Simulation summary

## bare TiN(100), MoO2Cl2 adsorbed on a full inhibitor layer of methanesulfonic acid (bound by MeSO3H → CH3SO3* + ½ H2; 5.6 per nm²), less one molecule per cell,, 1.78 nm² cell
r2SCAN+rVV10 results
remark: its electronic state is in doubt
d(Mo_mol···O_inh), shortest: 2.11 Å
closest O···Ti contact, O of the molecule to Ti of the surface: 1.78 Å
elevation of the precursor's Mo above the highest non-hydrogen atom of the undisturbed layer: -0.1 Å
Bader net charge of the adsorbate: -0.58 e